{"compound": "reaction Mo(CH2CHCH2)Cp(CO)2* → Mo(CH2CHCH2)Cp(CO)* + CO* on Mo(110) precovered with 11.4 H per nm²", "system": "1.75 nm² surface supercell", "method": "rev-vdW-DF2", "remark": "this method missed its lab check on clean surfaces' barriers; no saddle, as the path falls straight to the products", "E_max of the proposed path vs. gas-phase reactant [eV]": -3.17}